Calculated properties

crystal; space group; system; method; result; measured
monoclinic C1 N3 Nb2 V2; Cm, monoclinic; -2% [001] uniaxial strain; PET-OMAD-S (machine-learned potential); "energy relative to the unstrained cell 4.382 meV/atom; uniaxial stress, positive in tension -7.237 GPa"; -
ScAlO3; R3c; at 6 GPa; PBEsol; "lattice constant a 5.035 Å; lattice constant c 12.91 Å; density 4.215 g/cm³; mean distance to the nearest neighbour 1.895 Å; shortest distance from O to its first shell of neighbours 1.859 Å; longest distance from O to its first shell of neighbours 2.196 Å"; ScAlO3 (perovskite, Pnma) at ambient pressure: density 4.28 g/cm³
W3NbGeSi7; Imm2; -; SevenNet-0 (machine-learned potential); lowest optical phonon at the zone centre (negative if imaginary) 72.35 cm⁻¹; -
monoclinic B4 Co1 Fe3; Pm, monoclinic; biaxially strained by -3.6% in the (010) plane; revTPSS; magnetic moment 0.40 μB/atom; -